{"compound": "the gas-phase reaction Rh(MeCp)(chd) → Rh(cyclo[CH2CHCHCHCHCH])(MeCp) + H", "system": "chd: 1,3-cyclohexadiene", "method": "ωB97M(2)//PBE0-D3(BJ)", "remark": "not checked against measurements", "molar reaction enthalpy at 298 K [kJ mol⁻¹]": 354.8}
{"compound": "gas-phase oxygen atom transfer reaction RhCl(PF3) + N2O → RhOCl(PF3) + N2", "method": "PW6B95-D3(BJ)//ωB97X-D3(BJ)", "remark": "the same calculation in ωB97M-V missed its lab check on transition metals' reaction enthalpies", "ΔH of reaction at 298 K [kJ mol⁻¹]": -141.9}
{"compound": "the gas-phase protolysis Ir(MeCp)(cod) + HCl → Ir(cod)Cl + MeCpH", "system": "MeCpH: 1-methylcyclopentadiene, cod: 1,5-cyclooctadiene", "method": "ωB97M-V//ωB97X-D3(BJ)", "remark": "this method missed its lab check on transition metals' reaction enthalpies", "ΔH of reaction at 298 K [kJ mol⁻¹]": 112.7, "ΔrG(100 °C, 1 bar) [kJ mol⁻¹]": 91.1, "ΔrG(200 °C, 1 bar) [kJ mol⁻¹]": 85.3, "ΔrG(300 °C, 1 bar) [kJ mol⁻¹]": 79.8, "ΔrG(400 °C, 1 bar) [kJ mol⁻¹]": 74.4}
{"compound": "the gas-phase reaction TeCl2 + NH3 → TeCl(NH2) + HCl", "method": "PBE0-D3(BJ)", "remark": "not checked against measurements", "enthalpy change of the reaction at 298 K [kJ mol⁻¹]": 33.0, "reaction entropy ΔSr (298 K, 1 bar) [J/(mol K)]": -4}
{"compound": "gas-phase reaction VCl4 + HF → VFCl3 + HCl", "method": "ωB97M-V//PBE0-D3(BJ)", "remark": "not checked against measurements", "enthalpy change of the reaction at 298 K [kJ mol⁻¹]": -15.8, "ΔGr at 298 K and 1 bar [kJ mol⁻¹]": -21, "ΔGr at 500 K and 1 bar [kJ mol⁻¹]": -24, "ΔGr at 700 K and 1 bar [kJ mol⁻¹]": -27}
{"compound": "gas-phase reaction BCl3 + H2O → BCl2(OH) + HCl", "method": "ωB97M-V//PBE0-D3(BJ)", "enthalpy change of the reaction at 298 K [kJ mol⁻¹]": -58.1, "ΔGr at 298 K and 1 bar [kJ mol⁻¹]": -59, "ΔGr at 500 K and 1 bar [kJ mol⁻¹]": -60, "ΔGr at 700 K and 1 bar [kJ mol⁻¹]": -61}
{"compound": "gas-phase reaction Li(OEt) → LiH + MeCHO", "method": "r²SCAN-D4//PBE0-D3(BJ)", "remark": "not checked against measurements", "enthalpy change of the reaction at 298 K [kJ mol⁻¹]": 208.3}
{"compound": "the gas-phase reaction Al(CH3CH(CH3)O)I2 → Al(CH3)I2 + CH3CHO", "method": "CCSD(T)//PBE0-D3(BJ)", "remark": "not checked against measurements", "molar reaction enthalpy at 298 K [kJ mol⁻¹]": 166.8}
{"compound": "the gas-phase reaction cyclo[C(CH(CH3)2)CH2CH2C(CH3)CHCH] → cyclo[C(CH3)CH2CH2C(CHCH3)CHCH] + CH3", "method": "CCSD(T)//PBE0-D3(BJ)", "molar reaction enthalpy at 298 K [kJ mol⁻¹]": 284.2}
{"compound": "gas-phase reaction SiH3CH2CHCH2 → SiH3CHCHCH2 + H", "method": "ωB97M(2)//PBE0-D3(BJ)", "remark": "not checked against measurements", "molar reaction enthalpy at 298 K [kJ mol⁻¹]": 359.5}
{"compound": "gas-phase reaction MoO2F2 + NH3 → MoO2F(NH2) + HF", "method": "PBE0-D3(BJ)", "remark": "not checked against measurements", "enthalpy change of the reaction at 298 K [kJ mol⁻¹]": 36.7, "reaction entropy ΔSr (298 K, 1 bar) [J/(mol K)]": -3}
{"compound": "gas-phase reaction Al(MeCp)I2 → AlI2 + MeCp", "method": "optB88-vdW//PBE0-D3(BJ)", "remark": "not checked against measurements", "molar reaction enthalpy at 298 K [kJ mol⁻¹]": 277.0}
{"compound": "the gas-phase reaction Ru(C2H5)Cp(CO)2 + SiF(OSiH3)3 → RuCpF(CO)2 + Si(OSiH3)3(CH2CH3)", "system": "second reactant: a molecular model of a fluoride; surface modeled: silica", "method": "PBE0-D3(BJ)//ωB97X-D3(BJ)", "remark": "not checked against measurements", "ΔH of reaction at 298 K [kJ mol⁻¹]": 134.7}
{"compound": "gas-phase reaction HfI4 + SiH(NH2)3 → HfHI3 + SiI(NH2)3", "system": "second reactant: a molecular model of a hydride on nitride; surface modeled: silicon nitride", "method": "PBE0-D3(BJ)//ωB97X-D3(BJ)", "remark": "not checked against measurements", "ΔH of reaction at 298 K [kJ mol⁻¹]": 94.3}
{"compound": "the gas-phase reaction Al(CH3)2I → Al(CH2)I + CH4", "method": "optB88-vdW//PBE0-D3(BJ)", "remark": "not checked against measurements", "molar reaction enthalpy at 298 K [kJ mol⁻¹]": 258.4}
{"compound": "gas-phase reaction Cr(acac)3 + NH3 → Cr(NH2)(acac)2 + Hacac", "system": "acac: acetylacetonato", "method": "r²SCAN-D4//PBE0-D3(BJ)", "remark": "not checked against measurements", "enthalpy change of the reaction at 298 K [kJ mol⁻¹]": 158.8}
{"compound": "gas-phase abstraction Ru(cymene)(chd) + H → Ru(cyclo[C(CH(CH3)2)CHCHC(CH2)CHCH])(chd) + H2", "system": "chd: 1,3-cyclohexadiene, cymene: p-cymene", "method": "PBE0-D3(BJ)//ωB97X-D3(BJ)", "remark": "the same calculation in ωB97M-V missed its lab check on transition metals' reaction enthalpies", "ΔH of reaction at 298 K [kJ mol⁻¹]": -48.1}
{"compound": "the gas-phase reaction SbH2(OiPr) → SbH2(OH) + propene", "method": "CCSD(T)//PBE0-D3(BJ)", "remark": "not checked against measurements", "enthalpy change of the reaction at 298 K [kJ mol⁻¹]": 64.0}
{"compound": "gas-phase reaction Zr(NHEt)(NMe2)3 → ZrH(NMe2)3 + HN=CHMe", "method": "ωB97M-V//PBE0-D3(BJ)", "remark": "not checked against measurements", "enthalpy change of the reaction at 298 K [kJ mol⁻¹]": 175.9, "ΔGr at 298 K and 1 bar [kJ mol⁻¹]": 129, "ΔGr at 500 K and 1 bar [kJ mol⁻¹]": 95, "ΔGr at 700 K and 1 bar [kJ mol⁻¹]": 59}
{"compound": "the gas-phase reaction MoO2Br2 + SiH3OSiOSiH3 → MoO2(SiBr(OSiH3)2)Br", "system": "second reactant: a molecular model of a twofold Si, which is a silylene; surface modeled: silica", "method": "PBE0-D3(BJ)//ωB97X-D3(BJ)", "remark": "not checked against measurements; a species has a lower, rearranged form", "ΔH of reaction at 298 K [kJ mol⁻¹]": -134.2}
{"compound": "gas-phase reaction CH3CH(CH3)OH → CH3CHCH2 + H2O", "method": "ωB97M-V//PBE0-D3(BJ)", "remark": "not checked against measurements", "molar reaction enthalpy at 298 K [kJ mol⁻¹]": 56.6}
{"compound": "gas-phase reaction RuOF2 → RuOF + F", "method": "PBE0-D3(BJ)", "remark": "not checked against measurements; a ground state's spin is unsure", "molar reaction enthalpy at 298 K [kJ mol⁻¹]": 409.0, "reaction entropy ΔS at T = 298 K and p = 1 bar [J/(mol K)]": 134}
{"compound": "the gas-phase reaction ZnH(nPr) → ZnH2 + propene", "method": "ωB97M-V//PBE0-D3(BJ)", "remark": "not checked against measurements", "enthalpy change of the reaction at 298 K [kJ mol⁻¹]": 91.6, "ΔGr at 298 K and 1 bar [kJ mol⁻¹]": 52, "ΔGr at 500 K and 1 bar [kJ mol⁻¹]": 24, "ΔGr at 700 K and 1 bar [kJ mol⁻¹]": -3}
{"compound": "gas-phase reaction Zr(nPr)(NMe2)3 → ZrH(NMe2)3 + propene", "method": "PBE0-D3(BJ)", "remark": "not checked against measurements", "enthalpy change of the reaction at 298 K [kJ mol⁻¹]": 117.3, "reaction entropy ΔSr (298 K, 1 bar) [J/(mol K)]": 168}